{"compound": "Mg₃RhPt₂", "space_group": "P-3m1", "system": "Ca_Mg (next to 4 Pt and 4 Rh), 1/24 substitution", "method": "r2SCAN", "substitutional energy [eV]": 0.88}
{"compound": "TaIr₄Al₅", "space_group": "P4/mmm", "system": "Ga_Al (site 2 of 3), 1/20 substitution", "method": "MS-B86bl", "remark": "doubtful: it includes the strain energy of another functional's geometry", "substitutional energy [eV]": 0.60}
{"compound": "Ca₃WO₆", "space_group": "R-3", "system": "S_O (site 2 of 2), 1/24 substitution", "method": "r2SCAN", "substitutional energy [eV]": 2.97}
{"compound": "Ca₅In", "space_group": "P4/mmm", "system": "Ag_In, 1/4 substitution", "method": "r2SCAN", "substitutional energy [eV]": 0.68}
{"compound": "RbKPb₂I₆", "space_group": "R3", "system": "S_I (site 1 of 2), 1/18 substitution", "method": "PBEsol", "substitutional energy [eV]": 1.94}
{"compound": "Ga₂Al₄N₃As₃", "space_group": "P3m1", "system": "Te_As (next to 1 Al and 3 Ga), 1/9 substitution", "method": "r2SCAN+SOC", "remark": "doubtful: it includes the strain energy of another functional's geometry", "substitutional energy [eV]": 1.63}
{"compound": "CaB₁₂Sn", "space_group": "Fm-3m", "system": "Al_B, 1/48 substitution", "method": "r2SCAN", "substitutional energy [eV]": 3.10}
{"compound": "Cs2VF6", "space_group": "Fm-3m", "system": "Fe substituting for V, 1 in 4", "method": "r2SCAN", "remark": "doubtful: the run may have ended in a false, metastable or unconverged electronic or spin state", "substitutional energy [eV]": 2.91}
{"compound": "2H-BaNiO₃", "space_group": "P6₃/mmc", "system": "Re_Ni, 1/6 substitution", "method": "vdW-DF-cx", "substitutional energy [eV]": -2.47}
{"compound": "NiAs-type BaO", "space_group": "P6₃/mmc", "system": "Rb_Ba, 1/18 substitution", "method": "r2SCAN", "substitutional energy [eV]": 3.88}
{"compound": "Co2NiCuAl4", "space_group": "P4mm", "system": "Fe substituting for Ni, 1 in 4", "method": "r2SCAN", "remark": "doubtful", "substitutional energy [eV]": 0.75}
{"compound": "HgZn2Se3", "space_group": "P3m1", "system": "Fe substituting for Zn (site 4 of 4), 1 in 12", "method": "HSE06", "remark": "doubtful: it includes the strain energy of another functional's geometry", "substitutional energy [eV]": 0.98}